Crystal  System  Functional  Remark  Result
amorphous indium-gallium oxide (1:1 In:Ga)  In atom (bonded to 6 O; 3.53 Å from the defect) (the higher in coupling of 2 such) at interstitial H (charge -1; as H on metal; nearest metals Ga at 1.6 Å, In at 1.8 Å, Ga at 3.3 Å, In at 3.3 Å and In at 3.5 Å)  HSE06 on r2SCAN geometries  such values missed their lab check, which had only other elements; a learned potential made the glass; usually not the lowest form at this charge; includes a lasting rearrangement of the glass  C_Q(¹¹⁵In) 82 MHz
low-density amorphous structure of InGaZnO$_4$ at 5.24 grams per cubic centimetre  In atom (bonded to 5 O; 3.75 Å from the defect) at an O vacancy (charge 0; the missing O was bonded to 1 Ga and 3 Zn; nearest metals Ga at 1.6 Å, Zn at 1.7 Å, Zn at 2.5 Å, Zn at 2.6 Å and Zn at 3.7 Å)  HSE06 on r2SCAN geometries  such values missed their lab check, which had only other elements; a learned potential made the glass  C_Q(¹¹⁵In) 199 MHz
amorphous oxide with a metal composition of In:Ga:Zn = 1:1:2  In atom (neighbours O at 2.06, 2.10, 2.31 and 2.32 Å; H at 1.72 Å; nearest metal Zn at 3.08 Å; 1.72 Å from the defect) at an O vacancy holding one H (charge +1; as H on metal; the missing O was bonded to 2 In and 2 Zn; nearest metals In at 1.9 Å, Zn at 2.5 Å, In at 2.6 Å, Zn at 3.0 Å and Zn at 3.4 Å)  LAK on r2SCAN geometries  such values missed their lab check, which had only other elements; a learned potential made the glass; the sign means little, as η is near 1  C_Q(¹¹⁵In) -369 MHz; η$_Q$ 0.92
amorphous In-Ga oxide (In:Ga = 3:1)  In atom (bonded to 6 O; 3.86 Å from the defect) at interstitial H (charge -1; as a hydroxyl; nearest metals In at 2.6 Å, In at 2.7 Å, In at 2.8 Å, In at 2.9 Å and In at 3.1 Å)  LAK on r2SCAN geometries  such values missed their lab check, which had only other elements; a learned potential made the glass; it may ionize in a larger cell; metals trap two of the electrons, and in HSE06 such forms are almost never as stable as charge +1  C_Q(¹¹⁵In) 214 MHz
amorphous oxide with a metal composition of In:Ga:Zn = 2:1:1  In atom (bonded to 6 O at 2.06 to 2.42 Å), no defects, quench #4  r2SCAN with semicore states  such values missed their lab check, which had only other elements; a learned potential made the glass  C_Q(¹¹⁵In) -302 MHz
amorphous indium-zinc oxide (1:1 In:Zn)  In atom (bonded to 5 O and 1 H; to 6 O without the defect; 2.20 Å from the defect) at an O vacancy holding one H (charge +1; as H on metal; the missing O was bonded to 3 In and 1 Zn; nearest metals Zn at 2.0 Å, In at 2.2 Å, In at 2.2 Å, In at 2.7 Å and Zn at 3.3 Å)  LAK on r2SCAN geometries  such values missed their lab check, which had only other elements; a learned potential made the glass  C_Q(¹¹⁵In) -177 MHz
amorphous indium-zinc oxide (2:1 In:Zn)  In atom (bonded to 6 O at 2.03 to 2.32 Å), no defects, quench #1  LAK on r2SCAN geometries  such values missed their lab check, which had only other elements; a learned potential made the glass  C_Q(¹¹⁵In) -247 MHz
amorphous In-Zn oxide (In:Zn = 1:3)  In atom (bonded to 4 O at 2.07 to 2.09 Å), defect-free, quenched sample 1  r²SCAN  such values missed their lab check, which had only other elements; a learned potential made the glass; the sign means little, as η is near 1  C_Q(¹¹⁵In) 138 MHz; η$_Q$ 0.94
amorphous In-Ga-Zn oxide (In:Ga:Zn = 5:1:6)  In atom (neighbours O at 2.02, 2.05, 2.13 and 2.13 Å; nearest metal Zn at 3.04 Å; 2.29 Å from the defect) at an O vacancy (charge +2; the missing O was bonded to 1 In, 1 Ga and 2 Zn; nearest metals Zn at 2.0 Å, Ga at 2.1 Å, In at 2.3 Å, Zn at 2.8 Å and Zn at 3.0 Å)  HSE06 on r2SCAN geometries  such values missed their lab check, which had only other elements; a learned potential made the glass  C_Q(¹¹⁵In) 626 MHz; η$_Q$ 0.32
amorphous indium-zinc oxide (5:1 In:Zn)  In atom (bonded to 5 O; 2.92 Å from the defect) at interstitial H (charge +1; as a hydroxyl; nearest metals Zn at 2.6 Å, In at 2.7 Å, Zn at 2.8 Å, In at 2.9 Å and In at 3.2 Å)  HSE06 on r2SCAN geometries  such values missed their lab check, which had only other elements; a learned potential made the glass  C_Q(¹¹⁵In) -144 MHz
amorphous oxide with a metal composition of In:Ga:Zn = 3:1:2  In atom (bonded to 5 O and 1 H; to 5 O without the defect; 1.96 Å from the defect) at interstitial H (charge -1; as H on metal; nearest metals In at 1.8 Å, In at 2.0 Å, In at 2.8 Å, In at 3.0 Å and In at 3.4 Å)  HSE06 on r2SCAN geometries  such values missed their lab check, which had only other elements; a learned potential made the glass; usually not the lowest form at this charge; includes a lasting rearrangement of the glass  C_Q(¹¹⁵In) 268 MHz
amorphous In2O3  In atom (bonded to 5 O; 2.58 Å from the defect) at interstitial H (charge -1; as H on metal; nearest metals In at 1.9 Å, In at 1.9 Å, In at 2.6 Å, In at 2.6 Å and In at 3.8 Å)  LAK on r2SCAN geometries  such values missed their lab check, which had only other elements; a learned potential made the glass; usually not the lowest form at this charge  C_Q(¹¹⁵In) 192 MHz
amorphous In-Ga-Zn oxide (In:Ga:Zn = 5:1:3)  In atom (bonded to 6 O; to 5 O without the defect; 3.36 Å from the defect) at an O vacancy holding two H (charge 0; as two H on metals; the missing O was bonded to 3 In and 1 Ga; nearest metals Ga at 1.9 Å, In at 2.3 Å, In at 2.3 Å, In at 2.4 Å and In at 3.5 Å)  LAK on r2SCAN geometries  such values missed their lab check, which had only other elements; a learned potential made the glass; the sign means little, as η is near 1  C_Q(¹¹⁵In) 252 MHz
amorphous oxide with a metal composition of In:Ga:Zn = 2:1:2  In atom (bonded to 5 O at 2.06 to 2.23 Å), no defects, quench #4  LAK on r2SCAN geometries  such values missed their lab check, which had only other elements; a learned potential made the glass  C_Q(¹¹⁵In) 83 MHz
amorphous oxide with a metal composition of In:Ga:Zn = 2:3:1  In atom (bonded to 5 O and 1 H; to 6 O without the defect; 2.19 Å from the defect) at an O vacancy holding one H (charge +1; as H on metal; the missing O was bonded to 1 In and 2 Ga; nearest metals Ga at 1.8 Å, In at 2.2 Å, Ga at 2.9 Å, Ga at 3.4 Å and Ga at 3.6 Å)  LAK on r2SCAN geometries  such values missed their lab check, which had only other elements; a learned potential made the glass; includes a lasting rearrangement of the glass; the sign means little, as η is near 1  C_Q(¹¹⁵In) -155 MHz
amorphous oxide with a metal composition of In:Ga:Zn = 10:1:1  In atom (bonded to 5 O; 2.81 Å from the defect) at interstitial H (charge -1; as a hydroxyl; nearest metals In at 2.6 Å, In at 2.6 Å, In at 2.8 Å, In at 2.9 Å and In at 3.0 Å)  LAK on r2SCAN geometries  such values missed their lab check, which had only other elements; a learned potential made the glass; it may ionize in a larger cell; metals trap two of the electrons, and in HSE06 such forms are almost never as stable as charge +1; includes a lasting rearrangement of the glass  C_Q(¹¹⁵In) 155 MHz
amorphous oxide with a metal composition of In:Ga:Zn = 3:2:1  In atom (bonded to 5 O; to 4 O without the defect; 3.53 Å from the defect) at interstitial H (charge -1; as H on metal; nearest metals Ga at 1.6 Å, In at 2.5 Å, In at 2.7 Å, Ga at 3.2 Å and Ga at 3.3 Å)  HSE06 on r2SCAN geometries  such values missed their lab check, which had only other elements; a learned potential made the glass; usually not the lowest form at this charge; includes a lasting rearrangement of the glass  C_Q(¹¹⁵In) 439 MHz
amorphous oxide with a metal composition of In:Ga:Zn = 4:2:3  In atom (bonded to 6 O at 2.09 to 2.26 Å), no defects, quench #1  LAK on r2SCAN geometries  such values missed their lab check, which had only other elements; a learned potential made the glass  C_Q(¹¹⁵In) -65 MHz
amorphous In-Zn oxide (In:Zn = 1:5)  In atom (bonded to 5 O; 2.60 Å from the defect) at interstitial H (charge -1; as a hydroxyl; nearest metals Zn at 2.4 Å, Zn at 2.5 Å, In at 2.6 Å, Zn at 2.7 Å and In at 2.9 Å)  r²SCAN  such values missed their lab check, which had only other elements; a learned potential made the glass; it may ionize in a larger cell; metals trap two of the electrons, and in HSE06 such forms are almost never as stable as charge +1  C_Q(¹¹⁵In) 183 MHz; η$_Q$ 0.62
amorphous oxide with a metal composition of In:Ga:Zn = 4:1:1  In atom (bonded to 6 O at 2.08 to 2.30 Å), no defects, quench #1  HSE06 on r2SCAN geometries  such values missed their lab check, which had only other elements; a learned potential made the glass  C_Q(¹¹⁵In) -205 MHz
amorphous oxide with a metal composition of In:Ga:Zn = 1:3:2  In atom (with a share of the trapped electrons; neighbours O at 2.10, 2.13, 2.21 and 2.39 Å; nearest metal In at 2.90 Å; 1.77 Å from the defect) at an O vacancy holding one H (charge -1; as H on metal; the missing O was bonded to 2 In and 1 Ga; nearest metals In at 1.4 Å, In at 1.8 Å, Ga at 2.3 Å, Zn at 3.4 Å and Zn at 3.4 Å)  r²SCAN  such values missed their lab check, which had only other elements; a learned potential made the glass; metals trap two of the electrons, and in HSE06 such forms are almost never as stable as charge +1  C_Q(¹¹⁵In) -226 MHz; η$_Q$ 0.72
amorphous oxide with a metal composition of In:Ga:Zn = 1:1:4  In atom (neighbours O at 2.04, 2.08, 2.09, 2.21 and 2.35 Å; nearest metal In at 3.12 Å; 2.43 Å from the defect) at an O vacancy (charge +2; the missing O was bonded to 2 In and 2 Zn; nearest metals Zn at 2.4 Å, In at 2.4 Å, In at 2.4 Å, Zn at 2.9 Å and Zn at 3.4 Å)  r²SCAN  such values missed their lab check, which had only other elements; a learned potential made the glass  C_Q(¹¹⁵In) -207 MHz; η$_Q$ 0.74
amorphous oxide with a metal composition of In:Ga:Zn = 3:1:1  In atom (with a share of the trapped electrons; neighbours O at 2.08, 2.14, 2.23 and 2.28 Å; nearest metal In at 2.76 Å; 2.11 Å from the defect) at an O vacancy holding one H (charge -1; as H on metal; the missing O was bonded to 2 In and 1 Zn; nearest metals In at 1.6 Å, In at 2.1 Å, In at 2.2 Å, Zn at 2.6 Å and Zn at 3.1 Å)  LAK on r2SCAN geometries  such values missed their lab check, which had only other elements; a learned potential made the glass; it may ionize in a larger cell; metals trap two of the electrons, and in HSE06 such forms are almost never as stable as charge +1  C_Q(¹¹⁵In) -255 MHz; η$_Q$ 0.06
amorphous indium-zinc oxide (1:2 In:Zn)  In atom (bonded to 5 O; 3.07 Å from the defect) at interstitial H (charge -1; as a hydroxyl; nearest metals Zn at 2.4 Å, In at 2.4 Å, In at 2.8 Å, Zn at 3.0 Å and In at 3.0 Å)  HSE06 on r2SCAN geometries  such values missed their lab check, which had only other elements; a learned potential made the glass; it may ionize in a larger cell; metals trap two of the electrons, and in HSE06 such forms are almost never as stable as charge +1  C_Q(¹¹⁵In) -83 MHz